Computed values

formula & symmetry & system & method & result \\
\hline
Eu3Pt4In4 & I-43m & on the lattice of Eu3Ni4In4 & PBEsol & mean density of states in a window of roughly ±0.4 eV centred on E$_{F}$ 1.201 states/eV per atom; spin polarisation in the vicinity of the Fermi level 70.23 %; maximum local spin moment 6.557 μ_B \\
HfNbO4 & P21212 & with the lattice vectors of HfTiO4 & LAK & mean density of states in a window of roughly ±0.4 eV centred on E$_{F}$ 0.471 states/eV per atom \\
V4GaTe8 & F-43m & - & LDA & mean density of states in a window of roughly ±0.4 eV centred on E$_{F}$ 0.750 states/eV per atom; spin polarisation in the vicinity of the Fermi level 19.69 %; maximum local spin moment 1.469 μ_B \\
ruthenium tungsten vanadium oxide Ru$_{2}$WVO$_{8}$ & Cmmm & on the lattice of Hf2WVO8 & r2SCAN & mean density of states in a window of roughly ±0.4 eV centred on E$_{F}$ 0.428 states/eV per atom; spin polarisation in the vicinity of the Fermi level -66.24 %; maximum local spin moment 1.605 μ_B \\
RbTe$_{2}$Se$_{6}$ & R$\bar{3}$m & at 2 GPa & r2SCAN & mean density of states in a window of roughly ±0.4 eV centred on E$_{F}$ 0.440 states/eV per atom \\
WMoO5 & Amm2 & - & r2SCAN & mean density of states in a window of roughly ±0.4 eV centred on E$_{F}$ 0.320 states/eV per atom \\
Ge2InGa3S8 & C222 & - & PBEsol & mean density of states in a window of roughly ±0.4 eV centred on E$_{F}$ 0.247 states/eV per atom \\
σ-Ta2Al & P42/mnm & - & revTPSS & mean density of states in a window of roughly ±0.4 eV centred on E$_{F}$ 0.626 states/eV per atom \\